DFT results

compound & symmetry & case & functional & remark & result \\
\hline
O-site vacancy in an amorphous InGaZnO$_4$ model cooled at 270 K/ps & - & 168-atom sample no. 5 & HSE06 (relaxed in HSE06) + transition-state theory with r²SCAN prefactors & a learned potential made the glass; not checked against measurements; corrected for the glass's own relaxation; a lower path may be missing & activation energy of the defect's diffusivity at charge +2, 100 to 400 °C 0.96 eV; log D$_0$ (base 10, D$_0$ in cm²/s) from the Arrhenius relation D = D$_0$ exp(-E$_a$/kT), q = +2, 100 to 400 °C -2.8 \\
O vacancy near the interface of La-doped HfO2/SiO2 on Si(001) & - & 0.2 Å into the amorphous HfO2 from interface 2, the first interface of SiO2 with HfO2, total charge 0, reaction: the O vacancy + H2 → 2 H on its cations & DFT-r2SCAN & one path at one site in one model; the bonds that change differ from those named; not checked against measurements & E$_a$,fwd 0.26 eV; barrier height for the reverse reaction 0.64 eV; energy of reaction (final minus initial state) -0.38 eV \\
clean TiN(100) & - & MoCl5 adsorbed on a full inhibitor layer of hexanethiol (bound by HexSH → C6H13S* + ½ H2; 5.6 per nm²), less one molecule per cell,, 1.78 nm² cell & r²SCAN+rVV10 & the adsorbed precursor is ionized, so this holds only at about one per cell & shortest Cl–H distance between the molecule and an inhibitor (Cl in the molecule, H in the inhibitor) 2.71 Å; vertical position of the precursor's Mo atom relative to the topmost non-hydrogen atom of the unperturbed layer, positive above 1.5 Å; adsorbate net charge from Bader analysis -0.50 e \\
Al$_3$Ta-on-Al$_3$Ta(110) thermal ALD (Al-terminated starting surface, TaBr$_5$ pulse, then Al(CH$_3$)$_3$ pulse, then H$_2$ pulse) & - & doses: 10 Pa for 2 s then 100 Pa for 10 s then 100 Pa for 10 s, with 5 s purges & a mean-field microkinetic model on RPBE//rev-vdW-DF2 (worse than guessing on published processes) & this model missed its lab check; saturation is unsure, as dense layers rebuild the surface; no growth of Al3Ta; that may be false, as this functional puts deposition too far uphill & net number of Al atoms deposited per unit area per cycle at 200 °C 0.00 atoms/nm²; net number of Ta atoms deposited per unit area per cycle at 200 °C 0.00 atoms/nm² \\
the reaction CHC* → CH* + C* on Ru(0001) precovered with 3.9 CN per nm² & - & 1.02 nm² cell & RPBE//rev-vdW-DF2 & - & energy barrier for the surface reaction from the adsorbed initial state 1.06 eV; reverse E$_a$ relative to isolated adsorbed products 1.06 eV; TS energy shift, covered minus clean surface, gas-referenced 0.64 eV \\
ZnO & - & $\mathrm{Sb_{Zn}}$ & r²SCAN with HSE06 band edges & the host's gap may be too narrow & (+2/+1) CTL above the VBM 1.32 eV; (+2/+1) CTL below the CBM 1.23 eV \\
gas-phase dissociation Ta(NMe2)4⁺ → Ta(NMe2)3 + NMe2⁺ & - & - & ωB97M-V//ωB97X-D3(BJ) & not checked against measurements; a ground state's spin is unsure; the ion is taken intact, though it has a lower isomer & dissociation energy at 0 K 8.02 eV \\
P6₃mc phase of ZnO with 1.39% of its zinc atoms replaced by magnesium (5.9×10²⁰ cm⁻³) & - & periodic array of neutral dopants, at the undoped r2SCAN lattice, no spin-orbit coupling & LAK on r²SCAN geometries & the same calculation in HSE06 missed its lab check & computed change in E$_g$ with doping (host-like valence edge to host-like conduction edge) 0.032 eV \\
clean MgO(100) & - & C atom (bonded to 2 H, N and C; one of 4 alike) of intact adsorbed Zr(NEtMe)4, coverage 0.71 per nm² & HSE06 ΔSCF on r²SCAN+rVV10 geometries & its lab check passed, but had no case like this & C 1s binding energy (referenced to the vacuum level of the adsorbate-free surface, calibrated to one measured line) 290.13 eV \\
gas-phase reaction TiCl3(O2CH) → TiHCl3 + CO2 & - & - & CCSD(T)//PBE0-D3(BJ) & not checked against measurements & ΔH‡ (298 K), one step 156.8 kJ/mol \\
OH-terminated amorphous Al$_2$O$_3$ (7.2 OH nm⁻²) & - & reaction O-H* + InCp → O-In* + CpH (InCp = (cyclopentadienyl)indium), 1.11 nm² cell, gas at 10 Pa & transition-state theory on r²SCAN+rVV10 & this method missed its lab check on sticking probabilities; one patch of a glass that a learned potential made; the adsorbed molecule has a nearly broken bond; the slab has a lower form & Arrhenius activation energy E$_a$ with the adsorbed state as initial state, T = 250 °C 0.71 eV; log10(ν / s⁻¹) of the reaction out of the adsorbed state at 250 °C 13.1; log10(k/s⁻¹) from the adsorbed state at 250 °C 6.3 \\
wurtzite Al$_{0.75}$Sc$_{0.25}$N with 8.33% Ga on the cation sublattice & - & (0001) film at -1% biaxial strain, one quasi-random Al32Sc12Ga4N48 cell, uniform polarization reversal through the layered hexagonal structure & r²SCAN+rVV10 & this method missed its lab check; real films switch at far lower fields & E$_c$,int from the path's maximum slope, forward direction 32.0 MV/cm; intrinsic E$_c$ from the steepest slope of the path (backward) 31.4 MV/cm \\
reaction Mo(CO)₆(g) + e⁻ → Mo(CO)₅⁻(g) + CO(g) & - & - & r²SCAN-D4//ωB97X-D3(BJ) & not checked against measurements & thermochemical threshold E$_{th}$(0 K) -0.39 eV \\
adsorbed SiH on the (111) surface of platinum & - & 1.29 nm² cell & rev-vdW-DF2 & the surface itself rearranges & Φ at 7.0 adsorbates per nm² 4.60 eV; mean Bader charge per adsorbate at 7.0 per nm² 1.27 e \\
Cu & Fm-3m, cubic & foreign Ru atom on the (100) crystal face, unreconstructed, with the step along [011], on the vicinal (9 -1 1) surface with terraces 11.4 Å wide, one Ru per 7.6 Å of step, with Ru in place of a top-layer Cu atom at the step's foot & DFT-PBEsol & converged only to about 0.04 eV & change in work function (Φ − Φ$_{clean}$) 0.11 eV \\
the gas-phase dissociative ionization e⁻ + CF3CH2OH → CF3CHOH⁺ + H + 2 e⁻ & - & parent molecule: 2,2,2-trifluoroethanol & B2GP-PLYP-D3(BJ)//ωB97X-D3(BJ) & this method's mean absolute error is over its lab check's limit & thermochemical threshold E$_{th}$(0 K) 12.21 eV \\
amorphous InGaO_x (In/Ga = 2/1) & - & O atom (bonded to 1 In and 2 Ga; 3.09 Å from the defect) at an O vacancy (charge 0; the missing O was bonded to 3 In and 1 Ga; nearest metals In at 1.7 Å, In at 2.0 Å, Ga at 2.2 Å, In at 2.7 Å and Ga at 3.3 Å) & DFT-r2SCAN & not checked against measurements; a learned potential made the glass; includes a lasting rearrangement of the glass; with the core hole its sign may differ & O 1s binding energy shift in the initial-state approximation, relative to the O mean in the pristine film 0.65 eV; defect-induced initial-state shift in the O 1s binding energy of the same atom 0.44 eV \\
bare molybdenum(110) & - & MoO2Cl2 adsorbed on a full inhibitor layer of ethanethiol (bound by EtSH → C2H5S* + ½ H2; 5.9 per nm²), 1.54 nm² cell, gas at 10 Pa & transition-state theory on rev-vdW-DF2//r²SCAN+rVV10 & not checked against measurements; it binds more strongly between the inhibitors; the adsorbed precursor is ionized, so this holds only at about one per cell; with estimated vibrations & log10 θ$_{eq}$ of the intact molecule at 400 °C, neglecting reactions -5.4 \\
the reaction cyclo[CH(SiI2)CHCHCHCH]* → cyclo[CH(SiI)CHCHCHCH]* + I* on Si-terminated NbSi2(10-12) & - & - & r²SCAN+rVV10//rev-vdW-DF2 & not checked against measurements; a bond is so stretched that an adsorbate may be little more than its pieces & energy of reaction with all species adsorbed separately -0.30 eV \\
Rh & Fm-3m, cubic & free-standing (111) slab, 0.88 nm thick,, 4 atomic layers, 300 K, current along [10-1] & DFT-r2SCAN & not checked against measurements; its moments are unsure & Sharvin conductance per width G$_{Sh}$/W at a Fermi-level offset of -0.2 eV 22.9 G₀/nm; Sharvin conductance per width G$_{Sh}$/W at a Fermi-level offset of -0.1 eV 22.5 G₀/nm; Sharvin conductance per width G$_{Sh}$/W at a Fermi-level offset of +0.1 eV 20.4 G₀/nm; Sharvin conductance per width G$_{Sh}$/W at a Fermi-level offset of +0.2 eV 20.1 G₀/nm \\
the gas-phase dissociative ionization e⁻ + NiOF → NiO + F⁺ + 2 e⁻ & - & - & CCSD(T)//ωB97X-D3(BJ) & not checked against measurements; some of this molecule's thresholds have a large triples correction & thermochemical threshold E$_{th}$(0 K) 21.89 eV \\
GaSb & - & $\mathrm{P_{Ga}}$, neutral, 1e20 defects/cm³ & r²SCAN + T-matrix and Boltzmann transport & this method missed its lab check; rough, as its electronic state depends on the k-points & loss of lattice thermal conductivity (LTC) at 300 K 67 %; defect-induced thermal resistivity at 300 K 56 m K/kW \\
pseudomorphic Pb film on monolayer WS$_2$ & - & - & r²SCAN+rVV10 & - & pseudomorphic strain of the layer relative to its own face-centred cubic (111) plane (positive when stretched) -9.5 % \\
polar orthorhombic (Pca21) Hf0.5Zr0.5O2 with Ga on 6.25% of the cation sites, Sc on 6.25% of the cation sites and compensating vacancies on 3.12% of the O sites & - & stress-free, one quasi-random Hf14Zr14Ga2Sc2O62 cell & DFT-r2SCAN & not checked against measurements; a more distorted form of the stress-free polar phase is lower & B$_H$ 189 GPa; Hill shear modulus, G$_H$ 87 GPa \\
amorphous silicon oxycarbide with 9% C and no H (modelled as Si42C10O64) & - & reaction Si-O + H2O → Si-OH + H-O of one molecule with one Si-O bond, mean over 3 typical bonds & r²SCAN+rVV10 & barely checked against measurements; the glass is a bond-switching model; probably about 0.2 eV too low, to judge by coupled cluster on molecules; at some sites the attacked bond doesn't fully break; at some sites it includes the molecule's move from another atom, where it may react more easily & activation barrier ΔE‡ referenced to the molecule's most stable precursor state at the bond 1.56 eV \\
vacuum-separated ZrO$_2$ (100) slab containing 6 cation planes and constructed from the non-centrosymmetric orthorhombic structure (space group Pca2_1) & - & polar axis c, at +1.5% biaxial strain, bare & r²SCAN+rVV10 & not checked against measurements; it may have no barrier to the lower form; only metastable & average bond length of 2-fold coordinated surface O 2.04 Å; average Bader charge of surface O_2c -1.27 e; average bond length of 3-fold coordinated surface O 2.12 Å; average Bader charge of surface O_3c -1.33 e; average bond length of 4-fold coordinated surface O 2.26 Å; average Bader charge of surface O_4c -1.35 e \\
the gas-phase reaction ZrCp2(NEt2)2 → ZrCp2(NEt2) + NEt2 & - & - & PBE0-D3(BJ) & - & Zr-N bond distance to the departing ligand in the reactant complex 2.097 Å; summed Wiberg-Mayer bond order to the departing ligand 0.92; relaxed force constant of the bond that breaks 224 N/m; total Bader charge of the departing ligand in the reactant complex -0.58 e; unrelaxed electronic dissociation energy 346 kJ/mol \\
Si$_{0.5}$Ge$_{0.5}$(100) with every Si–Ge dimer saturated by OH (on Si) and H (on Ge), adjacent dimers in a row oppositely oriented & - & surface O atom (bonded to H and Si, and to In of the adsorbate; level with the adsorbate-free surface's top heavy atom) beside reacted InMe3 (split into C2H6In (on Ge and O) and CH3 (on Si)), coverage 0.82 per nm² & PBEsol ΔSCF on r²SCAN+rVV10 geometries & its lab check passed, but had no case like this; one random arrangement of the alloy; other products may be lower & O 1s binding energy (referenced to the vacuum level of the adsorbate-free surface, calibrated to one measured line) 537.27 eV \\
cubic BAs & F-43m & Y on B's site, neutral, Y relaxed off the site, like an interstitial beside a vacancy, 1e20 defects/cm³ & PBEsol (partly with r²SCAN force constants) + T-matrix and Boltzmann transport & the same calculation in r2SCAN missed its lab check; from a small supercell, whose images affect the defect strongly & ⟨τ$_{ph}$-def⁻¹⟩ at 1.5 THz 1.9 ns⁻¹; ⟨τ$_{ph}$-def⁻¹⟩ at 2 THz 14 ns⁻¹; ⟨τ$_{ph}$-def⁻¹⟩ at 3 THz 100 ns⁻¹; ⟨τ$_{ph}$-def⁻¹⟩ at 4 THz 140 ns⁻¹; ⟨τ$_{ph}$-def⁻¹⟩ at 6 THz 91 ns⁻¹; ⟨τ$_{ph}$-def⁻¹⟩ at 8 THz 94 ns⁻¹ \\
3-atom Rh cluster on bare C54-TiSi2(001) & - & lowest form found, including any reaction with the surface & DFT-PBEsol & the same calculation in r2SCAN+rVV10 missed its lab check; it reacts with the surface, and a lower structure may well be missing; the thin slab distorts; the surface is metastable, as it has a lower form & E$_f$/atom, referenced to the bulk metal -0.67 eV; mean adsorption energy per atom relative to free atoms (positive = exothermic) 7.34 eV \\
SiO$_2$(101) (α-cristobalite, single SiOH: 4.9 nm⁻²) & - & N atom (bonded to 2 C and Al; accepting an H bond from O; one of 2 alike) of intact adsorbed Al(NMe2)3, coverage 0.61 per nm² & r²SCAN ΔSCF on r²SCAN+rVV10 geometries & not checked against measurements; at best metastable, as a reacted form is lower & N 1s BE shift referenced to N with 2 C and one Al as bonded neighbours in Al(NMe2)3 vapour 0.12 eV; initial-state part of the N 1s shift (relative to N bonded to 2 C and Al in gaseous Al(NMe2)3) 0.74 eV; final-state (screening) part of the N 1s shift (relative to N bonded to 2 C and Al in gaseous Al(NMe2)3) -0.62 eV \\
the aqueous cleavage of the Si-Si bond of SiH-Si under the dimer of a nine-atom cage cut from Si(100) and capped with H (a cluster model of silicon) by water & - & 3 further explicit waters, in pure water, an alternative to the lowest path found, associative path & ωB97M-V/C-PCM//B3LYP-D4 & this method missed its lab check; the vibrations don't confirm a saddle & ΔG‡(25 °C, largest rise from reactants or any earlier minimum) 146.6 kJ/mol \\